First-principles data

We ran B3LYP-D4/C-PCM on the first TS of HF$_2$⁻ cleaving the Si–O bond of Si(OSiH$_3$)(OH)F–OSiH$_3$, a SiO$_2$ cluster, with NH$_4$⁺ present, in aqueous solution (3 further explicit waters, etchant at 1 mol/L, its parts already together, associative path; at this point: Si-F forms) and found that its r(Si–O_leaving) is 1.630 Å, its imaginary frequency magnitude is 130 1/cm, its Si···F distance for the bond being formed is 2.157 Å and its angle θ between the incipient bond and the bond to the leaving group (LG) is 84 degrees.
We ran B3LYP-D4/C-PCM on the intermediate in the aqueous cleavage of the Si-O bond of Si(OH)2-O in the ring Si(OH)2O(SiH2O)2 (a cluster model of strained SiO2) by water (helped by NH3) (3 further explicit waters, etchant at 1 mol/L, associative path; at this point: adduct) and found that its r(Si–O_leaving) is 1.679 Å.
When the second transition state in the aqueous cleavage of the Si-O bond of Si(CH3)2(OH)-OSiH3 (a cluster model of a low-k organosilicate) by HF with H3PO4 (3 further explicit waters, etchant at 1 mol/L, its parts already together, associative path; at this point: Si-O breaks and 2 H transfers) is calculated with B3LYP-D4/C-PCM, the r(Si–O_leaving) is 1.944 Å and the imaginary frequency magnitude is 678 1/cm.
We ran B3LYP-D4/C-PCM on the third transition state in the aqueous cleavage of the Si-O bond of Si(OH)3-OGe(OH)3 (a cluster model of SiGe's oxide) by HF2⁻ with NH4⁺ (3 further explicit waters, etchant at 1 mol/L, its parts already together, associative path; at this point: Si-O breaks) and found that its r(Si–O_leaving) is 2.195 Å and its imaginary frequency magnitude is 93 1/cm.
When the intermediate in the aqueous cleavage of the Si-O bond of Si(OH)3-OSi(CH3)3 (a cluster model of a silylated oxide or low-k film) by acid hydrolysis with H3O⁺ (3 further explicit waters, etchant at 1 mol/L, associative path; at this point: adduct) is calculated with B3LYP-D4/C-PCM, the r(Si–O_leaving) is 1.843 Å.
We ran B3LYP-D4/C-PCM on the first intermediate along the pathway for aqueous Si–O cleavage by HF in SiO$_2$ modeled as the Si(OH)$_2$F-OSiH$_3$ cluster (4 further explicit waters, etchant at 1 mol/L, associative path; at this point: adduct) and found that its r(Si–O_leaving) is 1.662 Å.
When intermediate, Si-O cleavage in SiH$_2$(GeH$_3$)-OH by H2O (aq), cluster model of SiGe (3 further explicit waters, in pure water, associative path; at this point: adduct) is calculated with B3LYP-D4/C-PCM, the r(Si–O_leaving) is 1.717 Å.
When the second intermediate in the aqueous cleavage of the Si-O bond of Si(OSiH3)(OH)F-OSiH3 (a cluster model of SiO2) by HF with H3PO4 (3 further explicit waters, etchant at 1 mol/L, its parts already together, associative path; at this point: adduct) is calculated with B3LYP-D4/C-PCM, the r(Si–O_leaving) is 1.889 Å.